{"formula": "alpha-cristobalite SiO₂ (101) surface carrying 4.9 × 10¹⁴ single silanols/cm²", "case": "band of the Si-O stretch of OH bonded to Ru and Si (mixed with the C-C stretch of CH2 bonded to two C; 2 modes per cell) at the reacting site after the step Ru(chd)(CO)3 → Ru(chd)(CO)2* + CO (chd = 1,3-cyclohexadiene), lateral cell size 1.6 nm²", "xc": "DFT-PBEsol", "remark": "not checked against measurements; the product may have lower forms", "infrared band strength per cell for out-of-plane polarisation [km/mol]": 110}
{"formula": "Si(001)-(2×1) surface terminated with hydrogen except at the reaction site", "case": "band of the bend of H bonded to Ge and Si (mixed with the bend of GeH bonded to two Si; the lower in wavenumber of 2 such; one mode per cell) at the reacting site after the step Cl* + H* → HCl(g) (with both atoms from the first of two neighbouring top atoms that aren't dimerised (SiH-Cl and GeH-H); each site atom also has an outer H), lateral cell size 2.4 nm²", "xc": "r2SCAN+rVV10", "remark": "not checked against measurements; the product may have lower forms", "infrared band strength per cell for out-of-plane polarisation [km/mol]": 0.0}